| Formula | Symmetry | Method | Density of states within about 0.4 eV of the Fermi level [states/eV per atom] |
|---|---|---|---|
| ZrPt₆Ag | No. 123 | HISS | 0.604 |
| Pd₂AuAg₂In₂ | No. 12 | r2SCAN | 0.302 |